{"compound": "MnCoS2", "space_group": "R-3m", "system": "(11-20) surface plane, d_slab = 5.3 Å", "method": "PBE", "⟨d_NN⟩ [angstrom]": 2.277, "distance between the top and bottom atomic planes of the slab [angstrom]": 3.259, "minimum interatomic distance [angstrom]": 2.177}
{"compound": "NaScPd2", "space_group": "P4/mmm", "system": "(110) surface, 6.8 Å film", "method": "PBE", "⟨d_NN⟩ [angstrom]": 2.803, "distance between the top and bottom atomic planes of the slab [angstrom]": 5.088, "minimum interatomic distance [angstrom]": 2.633}
{"compound": "ScRuGe", "space_group": "P-62m", "system": "(10-10) surface plane, d_slab = 5.9 Å", "method": "LDA", "⟨d_NN⟩ [angstrom]": 2.521, "distance between the top and bottom atomic planes of the slab [angstrom]": 4.510, "minimum interatomic distance [angstrom]": 2.401}
{"compound": "MnFeCo", "space_group": "P3m1", "system": "(11-20) surface plane, d_slab = 3.6 Å", "method": "LDA", "remark": "doubtful", "⟨d_NN⟩ [angstrom]": 2.196, "distance between the top and bottom atomic planes of the slab [angstrom]": 2.188, "minimum interatomic distance [angstrom]": 2.116}
{"compound": "PtSeTe", "space_group": "P-3m1", "system": "(11-20) surface, 3.9 Å film", "method": "PBE", "⟨d_NN⟩ [angstrom]": 2.495, "distance between the top and bottom atomic planes of the slab [angstrom]": 2.382, "minimum interatomic distance [angstrom]": 2.418}
{"compound": "MgCdTe2", "space_group": "P3m1", "system": "(11-20) surface plane, d_slab = 9.2 Å", "method": "r2SCAN", "⟨d_NN⟩ [angstrom]": 2.760, "distance between the top and bottom atomic planes of the slab [angstrom]": 7.412, "minimum interatomic distance [angstrom]": 2.722}
{"compound": "Cu2InAlO4", "space_group": "P-3m1", "system": "(10-10) surface plane, d_slab = 8.0 Å", "method": "r2SCAN", "⟨d_NN⟩ [angstrom]": 1.881, "distance between the top and bottom atomic planes of the slab [angstrom]": 7.633, "minimum interatomic distance [angstrom]": 1.822}
{"compound": "BaAl2Si2", "space_group": "Pnma", "system": "(010) surface, 4.3 Å film", "method": "PBE", "⟨d_NN⟩ [angstrom]": 2.598, "distance between the top and bottom atomic planes of the slab [angstrom]": 2.578, "minimum interatomic distance [angstrom]": 2.442}